Computed values

Within r2SCAN+rVV10, Cs3EuP2S8 (P21, monoclinic) is found to have a PDOS(EF) of europium 5d orbitals per eV per atom of Eu of 0.051, a PDOS(EF) of europium 4f orbitals per eV per atom of Eu of 2.58, a PDOS(EF) of phosphorus 3p orbitals per eV per atom of P of 0.004 and a PDOS(EF) of sulfur 3p orbitals per eV per atom of S of 0.33.